Simulation summary

DFT (LDA) gives hexagonal W2P3 (P63/mmc) a lowest zone-centre optic mode frequency (negative when imaginary) of -27.20 cm^-1.

DFT (PBEsol) gives orthorhombic Zr2CoIr3In2 (C222) (+3% isotropic strain within the (010) plane) a lowest zone-centre optic mode frequency (negative when imaginary) of 39.29 cm^-1.

DFT (PBEsol) gives tetragonal LaPdGe2Si (I4mm) ((100) plane strained biaxially by +2%, remaining dimensions unchanged) a lowest zone-centre optic mode frequency (negative when imaginary) of 85.78 cm^-1.

DFT (PBEsol) gives tetragonal FeIr2Rh (I-4m2) a lowest zone-centre optic mode frequency (negative when imaginary) of 137.7 cm^-1.